a-InGaZnO (In:Ga:Zn = 1:2:1), O atom (bonded to 3 In and 1 Zn; 3.13 Å from the defect) at an O vacancy with one H 3.3 Å away (charge -1; as H on metal; the missing O was bonded to 2 Ga and 1 Zn; the metals nearest to the vacant site are In at 1.5 Å, Ga at 1.8 Å, Zn at 2.1 Å, In at 3.2 Å and Ga at 3.3 Å) / r2SCAN (remark: such values missed their lab check; a learned potential made the glass; metals trap two of the electrons, and in HSE06 such forms are almost never as stable as charge +1) / ¹⁷O QCC (C_Q) 3.90 MHz / quadrupole asymmetry parameter η 0.63
cassiterite (tin dioxide), Ag_Sn defect, charge -1, spin 1, about D2h symmetry, nucleus: Sn with 6 O at 2.02 to 2.08 Å, 3.71 Å from the atom with the most spin, mean of 4 alike / PBEsol on HSE06 geometries / site spin magnetisation (Voronoi-cell integration) 0.002 electrons
Si–O bond cleavage in SiF3-OHf(OH)3 (hafnium silicate cluster model) by H3PO4 in aqueous solution, 3 further explicit waters, etchant at 1 mol/L, associative path / ωB97M-V/SMD//B3LYP-D4 (remark: this method missed its lab check; the metal has fewer neighbors than in many solids, so may react far more easily than its film; the metal may hold too few waters; forms with a further bridge, which can be much lower, were left out) / maximum Gibbs energy rise from the reactants or any minimum to a later transition state at 25 °C 54.3 kJ mol⁻¹ / per-bond log10 TST rate (rate in s⁻¹) for 1 M etchant at T = 25 °C 3.3
SiH3 adsorbed on Ir(111) with an Cl precoverage of 7.8 nm⁻², 1.03 nm² cell / RPBE//rev-vdW-DF2 (remark: the same calculation in rev-vdW-DF2 missed its lab check on clean surfaces; a bond is so stretched that an adsorbate may be little more than its pieces; the layer rearranges into a higher form than its reference, and a lower one may exist; an adsorbed state may be short-lived; the search may have missed a lower arrangement of the layer) / E_f (vs. SiH4(g), H2(g)) -0.43 eV
the gas-phase addition RuO4 + H2S → RuO3(OH)(SH) / PBE0-D3(BJ) on a saddle from the learned potential OrbMol-v2 (remark: not checked against measurements; DFT didn't confirm this saddle) / electronic energy of the singlet transition state relative to the separated reactants 93.0 kJ mol⁻¹
CH2CH2I adsorbed on Rh(111) precovered with 1.3 hfac per nm², 1.57 nm² cell, hfac: hexafluoroacetylacetonate / rev-vdW-DF2 (remark: an adsorbed state may be short-lived) / net adsorbate charge (Bader partitioning of the electron density) 0.25 e / adsorbate-induced work function change -0.50 eV / highest-frequency harmonic mode of the adsorbate 3038 cm⁻¹
silicon-I, Al_Si–Si_i, net spin 1 μB at charge +2 and 0 μB at charge +1 / HISS (remark: it has rearranged away from the named sites; such values missed their lab check) / emission linewidth at 0 K for electron capture by the +2 charge state 0.05 eV / luminescence band width at 0 K for capture of a hole by the defect with charge +1 0.05 eV
gas-phase dissociative ionization e⁻ + MnCp(CO)(NH3) → MnCp(CO) + NH3⁺ + 2 e⁻ / B2GP-PLYP-D3(BJ)//ωB97X-D3(BJ) (remark: not checked against measurements; a ground state's spin is unsure; spin-contaminated) / thermochemical threshold at 0 K 10.53 eV
amorphous In-Ga oxide (In:Ga = 1:1), In atom (bonded to 6 O; to 5 O without the defect; 2.86 Å from the defect) at interstitial H (charge -1; as a hydroxyl; nearest metals Ga at 2.3 Å, Ga at 2.5 Å, In at 2.6 Å, Ga at 2.6 Å and In at 2.9 Å) / r2SCAN (remark: such values missed their lab check, which had only other elements; a learned potential made the glass; metals trap two of the electrons, and in HSE06 such forms are almost never as stable as charge +1; includes a lasting rearrangement of the glass; the sign means little, as η is near 1) / indium-115 quadrupolar coupling C_Q 179 MHz / quadrupole asymmetry parameter η 0.95
dimolybdenum carbide [Pbcn], O_i defect, another low site, O next to 4 Mo and 3 C, 1.54 Å from the nearest ideal Mo site / r2SCAN / closest O-Mo contact 1.94 angstrom / closest O-C contact 2.30 angstrom
zinc-blende gallium arsenide, O_As–H_i, charge +1, spin 1/2, about Cs symmetry, nucleus: As with 4 Ga at 2.45 Å, 6.09 Å from the atom with the most spin, mean of 2 alike / HSE06 (remark: this charge is never the stable one; the isotropic part lacks core polarization; in a test radical the isotropic part was over 25% off the all-electron value) / ⁷⁵As isotropic hyperfine coupling constant a_iso 34.1 MHz / axial hyperfine interaction parameter b for ⁷⁵As (where A∥ = a + 2b) 5.97 MHz
ZrSiO4 [I41/amd], N on O's site next to N on O's site, charge +1, spin 1/2, about C1 symmetry, nucleus: N with 1 N at 1.36 Å, 1 Si at 1.78 Å and 1 Zr at 2.16 Å, part of the defect and with the most spin / HSE06 (remark: a lower, rearranged state exists) / isotropic part of the nitrogen-14 hyperfine tensor 28.1 MHz / ¹⁴N dipolar HFCC A_dip (A∥ = A_iso + 2A_dip) 30.6 MHz / ¹⁴N NQCC -4.03 MHz / η 0.42 / site spin magnetisation (Voronoi-cell integration) 0.596 electrons / PAW-sphere s spin population of the atom 0.017 electrons
4-atom platinum cluster supported on β-Si3N4(10-10) bearing 4.5 NH2 and 4.5 NH per square nanometre, unreacted with the surface / PBEsol (remark: the same calculation in r2SCAN+rVV10 missed its lab check; rests on an intact structure that is metastable against reacting with the surface; the flat form isn't level) / energy difference between heaped or upright and flat-lying structures (former minus latter) -0.15 eV
amorphous In-Ga oxide (In:Ga = 1:2), O atom (bonded to 3 Ga; 3.14 Å from the defect) at an O vacancy holding one H (charge -1; as H on metal; the missing O was bonded to 2 In and 2 Ga; nearest metals In at 1.8 Å, Ga at 2.0 Å, In at 2.1 Å, Ga at 2.5 Å and Ga at 3.7 Å) / HSE06 on r2SCAN geometries (remark: such values missed their lab check; a learned potential made the glass; metals trap two of the electrons, and in HSE06 such forms are almost never as stable as charge +1) / ¹⁷O QCC (C_Q) 6.61 MHz
IGZO [P2/m], Mg_Zn–W_In, Ga and Zn ordered in rows, charge +2, spin 1/2, on the In site with 6 O at a mean 2.19 Å, about C1 symmetry, nucleus: O with 1 W at 2.01 Å, 1 Zn at 2.06 Å and 2 In at 2.22 to 2.24 Å, 2.01 Å from the atom with the most spin, the higher in isotropic coupling's size of 2 such / PBEsol on HSE06 geometries (remark: sensitive to the k-mesh) / ¹⁷O A_iso -10.5 MHz / axial component of the ¹⁷O hyperfine tensor, (A∥ − A_iso)/2 -4.01 MHz / ¹⁷O quadrupolar coupling constant C_Q -0.57 MHz / site spin magnetisation (Voronoi-cell integration) 0.040 electrons
exchange reaction ReF6(g) + AlH(CH3)2(g) → ReHF5(g) + Al(CH3)2F(g) / transition-state theory with Eckart tunneling on PW6B95-D3(BJ)//ωB97X-D3(BJ) (remark: not checked against measurements; overstated, as the saddle lies below the reactants; strong spin-orbit coupling is left out) / log10 k at 100 °C (high-pressure limit, k in cm³ molecule⁻¹ s⁻¹) -13.5 / log10 k at 200 °C (high-pressure limit, k in cm³ molecule⁻¹ s⁻¹) -13.8 / log10 k at 300 °C (high-pressure limit, k in cm³ molecule⁻¹ s⁻¹) -14.0 / log10 k at 400 °C (high-pressure limit, k in cm³ molecule⁻¹ s⁻¹) -14.0
single sodium adatom on the bare NiSi(010) surface indexed in the Pnma setting with b as the smallest lattice parameter / transition-state theory on r2SCAN+rVV10 (remark: this method missed its lab check on barriers; the thin slab distorts; the surface is metastable, as it has a lower form) / hop frequency per pathway in the easiest direction at 25 °C 5.6e+08 s⁻¹ / hop frequency per pathway in the easiest direction at 100 °C 3e+09 s⁻¹ / hop frequency per pathway in the easiest direction at 250 °C 2e+10 s⁻¹ / hop frequency per pathway in the easiest direction at 400 °C 5.7e+10 s⁻¹
α-cristobalite SiO2(101) with 4.9 single silanols per nm², In atom (in C6H18ClInSbSi2; bonded to Cl and Sb, and to 2 O of the surface) of the adsorbed product of the step O-InCl2* + Sb(SiMe3)3 → O-InCl(Sb(SiMe3)2)* + SiMe3Cl (earlier: InCl3 monomer binds at O-H and loses Cl as HCl), coverage 0.61 per nm² / r2SCAN on r2SCAN+rVV10 geometries (remark: the product may have lower forms; less sure, as electrons probably drifted into a level that the hole pulls down) / net Bader charge of the core-ionized indium atom, core-hole charge included 1.58 e / number of electrons gained by the adsorbate on core-hole formation from Bader analysis, which overestimates the charge transfer 0.17
a-InGaZnO (In:Ga:Zn = 3:1:1), O atom (bonded to 2 In and 2 Zn; 3.58 Å from the defect) at interstitial H (charge +1; as a hydroxyl; nearest metals In at 2.4 Å, Zn at 2.5 Å, Zn at 2.6 Å, In at 2.6 Å and In at 2.6 Å) / r2SCAN (remark: such values missed their lab check; a learned potential made the glass) / ¹⁷O QCC (C_Q) -1.70 MHz / quadrupole asymmetry parameter η 0.88
magnesium oxide [Fm-3m], Ti_Mg–H_i, charge +1, atom: Ti with 1 H at 1.56 Å and 6 O at 2.08 to 2.10 Å, part of the defect / r2SCAN / QTAIM atomic charge of Ti in the ground state 2.06 e
CoAl [Pm-3m], randomly placed interstitial O atoms, 2.8 per 100 lattice sites, begun with parallel moments, atoms at rest, averaged over directions / r2SCAN + Kubo-Greenwood on PBEsol geometries (remark: not checked against measurements; some moments ended antiparallel, which may not be the lowest order; the interstitials may not be on their most stable site; another site could change it twofold or more; this functional tends to overestimate metals' moments) / residual electrical resistivity of the up-spin subband alone (initial moments taken as spin up) 200 micro-ohm cm / single-spin-channel residual resistivity ρ_0 (spin antiparallel to the initial magnetisation) 190 micro-ohm cm
wurtzite gallium nitride, Ir_Ga defect, charge +1, spin 1/2, about Cs symmetry, nucleus: Ga with 4 N at 1.93 to 1.94 Å, 3.26 Å from the atom with the most spin, mean of 2 alike / DD-PBE0 on HSE06 geometries / ⁶⁹Ga quadrupole coupling constant 9.14 MHz / site spin magnetisation (Voronoi-cell integration) 0.013 electrons
p(2×2)-reconstructed Ge(100) slab (initially adsorbate-free, tilted dimers) with HF added at an areal density of 3.1 nm⁻², recoil ejection of GeF from the surface, kick along the outward normal to the group GeF as a whole, which has 3 Ge-Ge bonds to the surface and whose Ge lies 1.66 Å below the highest atom, 1.28 nm² cell at 0 K / r2SCAN molecular dynamics (remark: not checked against measurements) / est. post-escape outward K.E. of GeF (recoil energy 6.811 eV) 0.37 eV / est. post-escape outward K.E. of GeF (recoil energy 7.37 eV) 0.98 eV
hafnon (hafnium silicate), N_O–N_O, in its lowest form at each charge / HSE06 (remark: the pair may not be bound; its two charges lie on unlike sites or axes; not checked against measurements) / (0/2−) level relative to the valence band maximum 3.45 eV / pressure coefficient of the (0/-2) transition level relative to the valence band maximum 17 meV/GPa / pressure coefficient of the (0/-2) transition level relative to the conduction band, as depth below the CBM 8 meV/GPa
reaction Hf(MeCp)2(NH)* → Hf(MeCp)2N* + H* on Hf/N-terminated HfN(100) / r2SCAN+rVV10//rev-vdW-DF2 (remark: this method puts whole depositions too far uphill; an adsorbate's ring lies on the surface, and has nearly left its metal) / reaction energy relative to isolated adsorbed species, without coadsorbate interactions 0.03 eV
Bi2 on θ-TaN(0001) terminated by a full NH layer in place of the next N, unreacted with the surface / PBEsol (remark: the same calculation in r2SCAN+rVV10 missed its lab check; an idealized termination) / energy difference between heaped or upright and flat-lying structures (former minus latter) 0.10 eV
SiF2(CH3)2(ads) → SiF(CH3)2(ads) + F(ads) on the Pt(111) surface / optB88-vdW//rev-vdW-DF2 (remark: not checked against measurements) / reaction energy relative to isolated adsorbed species, without coadsorbate interactions 1.17 eV
slab model of the orthorhombic Pbcn HfO2 (011) surface (free-standing, 8 cation layers), indexed on a 4.9 × 5.7 × 5.2 Å cell, with 3 H2O taken up on each face per 38 Å² cell / r2SCAN+rVV10 (remark: not checked against measurements) / average bond length of 2-fold coordinated surface O 1.98 angstrom / average net atomic charge (Bader) of surface oxygen with 2 cation neighbors -1.28 e / average bond length of 3-fold coordinated surface O 2.10 angstrom / average net atomic charge (Bader) of surface oxygen with 3 cation neighbors -1.33 e / average M–OH bond length for surface OH coordinated to 1 cation 2.07 angstrom / average q_Bader of surface OH bound to 1 cation -0.69 e
amorphous Ga-Zn oxide (Ga:Zn = 1:1), O atom (bonded to 2 Ga and 2 Zn; 3.82 Å from the defect) at interstitial H (charge +1; as a hydroxyl; nearest metals Ga at 2.4 Å, Zn at 2.6 Å, Ga at 2.7 Å, Zn at 2.9 Å and Ga at 3.1 Å) / LAK on r2SCAN geometries (remark: such values missed their lab check; a learned potential made the glass) / ¹⁷O QCC (C_Q) 2.38 MHz
the reaction 4 W(s) + N2H4(g) → 2 W2N(s) + 2 H2(g) / optB88-vdW//rev-vdW-DF2 (remark: not checked against measurements) / electronic energy change of the reaction, ΔE -1.96 eV / Gibbs free energy change at 200 °C for gaseous reactants and products each at 1 bar -2.81 eV / Gibbs free energy change at 300 °C for gaseous reactants and products each at 1 bar -2.89 eV / Gibbs free energy change at 400 °C for gaseous reactants and products each at 1 bar -2.97 eV
bare Cu(111) surface, reacted LaCp3 (split into C10H10La (on Cu) and C5H5 (on Cu)), coverage 1.14 per nm² / r2SCAN on r2SCAN+rVV10 geometries (remark: other products may be lower) / work function of the adsorbate-covered surface 3.70 eV
AlI3* → AlI2* + I* step on Al-terminated Al3Ta(110) at a CH3O precoverage of 8.6 nm⁻², 1.4 nm² cell / r2SCAN+rVV10//rev-vdW-DF2 (remark: the same calculation in rev-vdW-DF2 missed its lab check on clean surfaces' barriers; an adsorbed state may be short-lived; the layer has a lower arrangement that the search missed; the surface itself rearranges; only an estimate, as no saddle converged) / forward activation barrier from the adsorbed reactant 1.00 eV